Compound, Space group, System, Functional, Magnetic moment per atom [Bohr magnetons per atom]
Ir₃Cr(111) slab, Pm3̄m, 8.7 Å slab, BLYP, 0.32